First-principles data

Task: estimate the DFT-r2SCAN result for fluorite-type LuH2 (Fm-3m, #225).
Answer: PDOS(EF) of lutetium 5d orbitals per eV per atom of Lu 0.51, PDOS(EF) of lutetium 4f orbitals per eV per atom of Lu 0.003 and PDOS(EF) of hydrogen 1s orbitals per eV per atom of H 0.006

Q: What does DFT-r2SCAN give for Hf6CrIn2 (P-62m, #189)?
A: The PDOS(EF) of hafnium 5d orbitals per eV per atom of Hf is 0.91, the PDOS(EF) of chromium 3d orbitals per eV per atom of Cr is 0.46, the PDOS(EF) of indium 5s orbitals per eV per atom of In is 0.016 and the PDOS(EF) of indium 5p orbitals per eV per atom of In is 0.26.

Task: estimate the DFT-r2SCAN result for ScAgGa2 (Pnma, #62).
Answer: PDOS(EF) of scandium 3d orbitals per eV per atom of Sc 0.31, PDOS(EF) of silver 4d orbitals per eV per atom of Ag 0.017, PDOS(EF) of gallium 4s orbitals per eV per atom of Ga 0.011 and PDOS(EF) of gallium 4p orbitals per eV per atom of Ga 0.056

Task: estimate the DFT-r2SCAN result for CaPdAu11 (C2/m, #12).
Answer: PDOS(EF) of calcium 3d orbitals per eV per atom of Ca 0.19, PDOS(EF) of palladium 4d orbitals per eV per atom of Pd 0.30 and PDOS(EF) of gold 5d orbitals per eV per atom of Au 0.083

Task: estimate the DFT-r2SCAN result for Sr2Pd4CuGa3 (P-4m2, #115).
Answer: PDOS(EF) of strontium 4d orbitals per eV per atom of Sr 0.44, PDOS(EF) of palladium 4d orbitals per eV per atom of Pd 0.25, PDOS(EF) of copper 3d orbitals per eV per atom of Cu 0.12, PDOS(EF) of gallium 4s orbitals per eV per atom of Ga 0.070 and PDOS(EF) of gallium 4p orbitals per eV per atom of Ga 0.67

Q: What does DFT-r2SCAN give for Zr3Ni6Si2 (Im-3m)?
A: The PDOS(EF) of zirconium 4d orbitals per eV per atom of Zr is 0.88, the PDOS(EF) of nickel 3d orbitals per eV per atom of Ni is 0.71 and the PDOS(EF) of silicon 3p orbitals per eV per atom of Si is 0.53.

Task: estimate the DFT-r2SCAN result for Sr2NiPt (Amm2).
Answer: PDOS(EF) of strontium 4d orbitals per eV per atom of Sr 0.29, PDOS(EF) of nickel 3d orbitals per eV per atom of Ni 0.76 and PDOS(EF) of platinum 5d orbitals per eV per atom of Pt 0.31

Task: estimate the DFT-r2SCAN result for Au9Ga2Bi (P6/mmm).
Answer: PDOS(EF) of gold 5d orbitals per eV per atom of Au 0.069, PDOS(EF) of gallium 4s orbitals per eV per atom of Ga 0.11, PDOS(EF) of gallium 4p orbitals per eV per atom of Ga 0.32, PDOS(EF) of bismuth 6s orbitals per eV per atom of Bi 0.021 and PDOS(EF) of bismuth 6p orbitals per eV per atom of Bi 0.47

Task: estimate the DFT-r2SCAN result for La2ON (P-3m1, #164).
Answer: PDOS(EF) of lanthanum 5d orbitals per eV per atom of La 0.68, PDOS(EF) of lanthanum 4f orbitals per eV per atom of La 0.098, PDOS(EF) of oxygen 2p orbitals per eV per atom of O 0.039 and PDOS(EF) of nitrogen 2p orbitals per eV per atom of N 0.047

Q: What does DFT-r2SCAN give for ZrTiW (Imma)?
A: The PDOS(EF) of zirconium 4d orbitals per eV per atom of Zr is 1.32, the PDOS(EF) of titanium 3d orbitals per eV per atom of Ti is 1.26 and the PDOS(EF) of tungsten 5d orbitals per eV per atom of W is 0.60.

Q: What does DFT-r2SCAN give for Mg2HfPd3 (Cmmm, #65)?
A: The PDOS(EF) of hafnium 5d orbitals per eV per atom of Hf is 0.85 and the PDOS(EF) of palladium 4d orbitals per eV per atom of Pd is 0.18.

Q: What does DFT-r2SCAN give for Ti5SnSb2 (I4/mcm, #140)?
A: The PDOS(EF) of titanium 3d orbitals per eV per atom of Ti is 1.28, the PDOS(EF) of tin 5s orbitals per eV per atom of Sn is 0.004, the PDOS(EF) of tin 5p orbitals per eV per atom of Sn is 0.076, the PDOS(EF) of antimony 5s orbitals per eV per atom of Sb is 0.009 and the PDOS(EF) of antimony 5p orbitals per eV per atom of Sb is 0.066.

Task: estimate the DFT-r2SCAN result for Rh6PtZn (C2/m, #12).
Answer: PDOS(EF) of rhodium 4d orbitals per eV per atom of Rh 1.18, PDOS(EF) of platinum 5d orbitals per eV per atom of Pt 1.24 and PDOS(EF) of zinc 3d orbitals per eV per atom of Zn 0.027

Task: estimate the DFT-r2SCAN result for Zr2RhAs (Amm2, #38).
Answer: PDOS(EF) of zirconium 4d orbitals per eV per atom of Zr 1.04, PDOS(EF) of rhodium 4d orbitals per eV per atom of Rh 0.62, PDOS(EF) of arsenic 4s orbitals per eV per atom of As 0.016 and PDOS(EF) of arsenic 4p orbitals per eV per atom of As 0.095

Q: What does r²SCAN+rVV10 give for Ba2Ag3SnSb4 (P-4m2, #115)?
A: The PDOS(EF) of barium 5d orbitals per eV per atom of Ba is 0.12, the PDOS(EF) of silver 4d orbitals per eV per atom of Ag is 0.040, the PDOS(EF) of tin 5s orbitals per eV per atom of Sn is 0.095, the PDOS(EF) of tin 5p orbitals per eV per atom of Sn is 0.23, the PDOS(EF) of antimony 5s orbitals per eV per atom of Sb is 0.033 and the PDOS(EF) of antimony 5p orbitals per eV per atom of Sb is 0.26.

Q: What does DFT-r2SCAN give for Ag6AlSb (P4/mmm, #123)?
A: The PDOS(EF) of silver 4d orbitals per eV per atom of Ag is 0.049, the PDOS(EF) of aluminum 3p orbitals per eV per atom of Al is 0.50, the PDOS(EF) of antimony 5s orbitals per eV per atom of Sb is 0.049 and the PDOS(EF) of antimony 5p orbitals per eV per atom of Sb is 0.52.